Bi12PtIr15Sb5S15 (R3) by r2SCAN+rVV10 => ρ 11.82 g/cm3, energy above the convex hull of competing phases 32 meV/atom, cohesive energy Ec 4.79 eV/atom
LaGaN2 (I-42d, #122) by r2SCAN => ρ 6.77 g/cm3, energy above the convex hull of competing phases 146 meV/atom, cohesive energy Ec 5.05 eV/atom